DFT results

Within r2SCAN+rVV10, C10H6BrN3S [P-1] is found to have a C44 of 10.6 GPa, a C55 of 5.3 GPa, a C66 of 4.4 GPa, a C14 of -1.1 GPa, a C15 of -2.0 GPa and a C16 of -0.4 GPa.
Within r2SCAN meta-GGA, La2O2(O2) [C2/m] is found to have a C46 of 10.2 GPa.
Within r2SCAN meta-GGA, Y2Ir2Si2C [C2/m] is found to have a C44 of 114 GPa, a C55 of 76.1 GPa, a C66 of 79.5 GPa, a C15 of 8.2 GPa, a C25 of 2.8 GPa and a C35 of -1.5 GPa.
Within r2SCAN meta-GGA, Al2 Fe1 Pd1 [P4/mmm, #123] is found to have a C11 of 252 GPa, a C12 of 101 GPa, a C13 of 99.8 GPa, a C33 of 225 GPa, a C44 of 109 GPa and a C66 of 126 GPa.
Within r2SCAN meta-GGA, Mn1 N3 Sr2 [P-1, #2] is found to have a C24 of 4.0 GPa, a C25 of 3.1 GPa, a C26 of 5.9 GPa, a C34 of 12.4 GPa, a C35 of -4.5 GPa and a C36 of -0.1 GPa.
Within r2SCAN meta-GGA, MnAuGa [P-6m2] is found to have a C11 of 192 GPa, a C12 of 127 GPa, a C13 of 52.3 GPa, a C33 of 131 GPa and a C44 of 26.0 GPa.
LiPuO2(AsO4) [P-1] was studied in r2SCAN meta-GGA, where its C45 equals -8.2 GPa, its C46 equals -2.4 GPa and its C56 equals -1.3 GPa.
Within r2SCAN meta-GGA, C1 Mo2 Si2 Y2 [C2/m, #12] is found to have a C44 of 110 GPa, a C55 of 85.8 GPa, a C66 of 80.0 GPa, a C15 of 33.3 GPa, a C25 of -0.6 GPa and a C35 of 1.0 GPa.
Within r2SCAN meta-GGA, double perovskite LiSm$_2$OsO$_6$ is found to have a C11 of 209 GPa, a C12 of 95.7 GPa, a C13 of 87.5 GPa, a C22 of 187 GPa, a C23 of 108 GPa and a C33 of 210 GPa.
Within r2SCAN+U, Ag1 As1 Ni2 O6 [R3, #146] is found to have a C11 of 296 GPa, a C12 of 142 GPa, a C13 of 122 GPa, a C33 of 260 GPa, a C44 of 72.1 GPa and a C14 of 3.6 GPa.
Fe2 Mo3 O12 [P-1, #2] was studied in r2SCAN+U, where its C24 equals -0.3 GPa, its C25 equals 12.4 GPa, its C26 equals -8.3 GPa, its C34 equals -0.9 GPa, its C35 equals 15.1 GPa and its C36 equals -2.5 GPa.
Within r2SCAN+rVV10, Ag1 Sb3 Te4 [I4/mmm, #139] is found to have a C11 of 128 GPa, a C12 of 22.8 GPa, a C13 of 20.2 GPa, a C33 of 133 GPa, a C44 of 8.3 GPa and a C66 of 6.9 GPa.
Within r2SCAN meta-GGA, Cd1 Cl4 Na2 [Pbam, #55] is found to have a C44 of 15.6 GPa, a C55 of 9.5 GPa and a C66 of 12.4 GPa.
F6 Fe1 Nb1 [P-1, #2] was studied in r2SCAN+U, where its C11 equals 26.2 GPa, its C12 equals -5.5 GPa, its C13 equals 15.0 GPa, its C22 equals 32.2 GPa, its C23 equals 20.5 GPa and its C33 equals 64.3 GPa.
Within r2SCAN meta-GGA, Ga3 Ge1 Pd4 [R3, #146] is found to have a C11 of 215 GPa, a C12 of 97.7 GPa, a C13 of 105 GPa, a C33 of 225 GPa, a C44 of 59.6 GPa and a C14 of 2.3 GPa.
Ba3 S1 Se2 [C2/c, #15] was studied in r2SCAN+rVV10, where its C11 equals 73.3 GPa, its C12 equals 22.9 GPa, its C13 equals 31.2 GPa, its C22 equals 73.1 GPa, its C23 equals 31.1 GPa and its C33 equals 64.8 GPa.